First-principles data

With r2SCAN+rVV10, we obtain for hydrogen in an interstitial position in AuAlTe$_2$ [#72] (remark: in a cell of 8 atoms, may include the filling of a band) a H–host binding energy for a single guest atom of -0.61 eV. Calculations on hydrogen in an interstitial position in Fe$_2$AlB$_2$ MAB phase with DFT (r2SCAN) yield a H–host binding energy for a single guest atom of -0.61 eV, a lattice volume expansion due to a single hydrogen interstitial of 2.7 Å³, a net spin moment change of the simulation cell after inserting one hydrogen atom of 0.68 Bohr magnetons and a drop in the cell's total magnetization with one H atom added of -0.68 Bohr magnetons. With r2SCAN+rVV10, we obtain for hydrogen in an interstitial position in CrSnTe$_2$ [#166] a H–host binding energy for a single guest atom of -1.01 eV, a lattice volume expansion due to a single hydrogen interstitial of 9.3 Å³ and a net spin moment change of the simulation cell after inserting one hydrogen atom of -0.92 Bohr magnetons. With DFT (r2SCAN), we obtain for hydrogen in an interstitial position in spinel tritin tetranitride a H–host binding energy for a single guest atom of -1.28 eV, a lattice volume expansion due to a single hydrogen interstitial of 10.5 Å³ and a net spin moment change of the simulation cell after inserting one hydrogen atom of 0.00 Bohr magnetons. Calculations on hydrogen in an interstitial position in CoNiB [#127] with DFT (r2SCAN) yield a H–host binding energy for a single guest atom of -0.51 eV, a lattice volume expansion due to a single hydrogen interstitial of 2.6 Å³, a net spin moment change of the simulation cell after inserting one hydrogen atom of 0.07 Bohr magnetons and a drop in the cell's total magnetization with one H atom added of -0.07 Bohr magnetons. With DFT (r2SCAN), we obtain for interstitial H in Pt2InSb [P-6m2] a H–host binding energy for a single guest atom of -0.64 eV, a lattice volume expansion due to a single hydrogen interstitial of 5.8 Å³ and a net spin moment change of the simulation cell after inserting one hydrogen atom of 0.00 Bohr magnetons. With DFT (r2SCAN), we obtain for hydrogen in an interstitial position in ZrCoNiAl [#216] a H–host binding energy for a single guest atom of -0.25 eV, a lattice volume expansion due to a single hydrogen interstitial of 2.9 Å³, a net spin moment change of the simulation cell after inserting one hydrogen atom of 0.56 Bohr magnetons and a drop in the cell's total magnetization with one H atom added of -0.56 Bohr magnetons. With DFT (r2SCAN), we obtain for interstitial H in Sc4Zr2Ti3Al19 [P4/mmm] a H–host binding energy for a single guest atom of 1.06 eV, a lattice volume expansion due to a single hydrogen interstitial of -0.1 Å³ and a net spin moment change of the simulation cell after inserting one hydrogen atom of 0.32 Bohr magnetons. Calculations on hydrogen in an interstitial position in Sc$_6$Ta$_2$C$_7$ [#225] with DFT (r2SCAN) yield a H–host binding energy for a single guest atom of 1.54 eV, a lattice volume expansion due to a single hydrogen interstitial of -0.7 Å³ and a net spin moment change of the simulation cell after inserting one hydrogen atom of -1.05 Bohr magnetons. With DFT (r2SCAN), we obtain for hydrogen in an interstitial position in Y$_2$NiSi [#38] (remark: in a cell of 8 atoms) a H–host binding energy for a single guest atom of 0.90 eV and a lattice volume expansion due to a single hydrogen interstitial of 2.7 Å³. Calculations on hydrogen in an interstitial position in ErZrNi [#62] with BEEF-vdW (remark: 4f moments left out) yield a H–host binding energy for a single guest atom of 0.41 eV, a lattice volume expansion due to a single hydrogen interstitial of 0.9 Å³ and a net spin moment change of the simulation cell after inserting one hydrogen atom of 0.00 Bohr magnetons. With DFT (r2SCAN), we obtain for hydrogen in an interstitial position in BaNi$_2$Al$_9$ [#191] a H–host binding energy for a single guest atom of -0.37 eV, a lattice volume expansion due to a single hydrogen interstitial of 3.5 Å³ and a net spin moment change of the simulation cell after inserting one hydrogen atom of 0.00 Bohr magnetons.